Calculated properties

Task: estimate the PBEsol result for Y5CS5 (space group C2/m).
Answer: atomic volume 21 Å^3/atom

Q: What does r2SCAN give for VCu4Ru4 (space group I4/mmm)?
A: The atomic volume is 13 Å^3/atom.

Task: estimate the PBEsol result for TiRhCu (space group I4mm).
Answer: atomic volume 14 Å^3/atom

Task: estimate the MACE-MPA-0 (machine-learned potential) result for RbFeS2 (space group C2/c).
Answer: atomic volume 25 Å^3/atom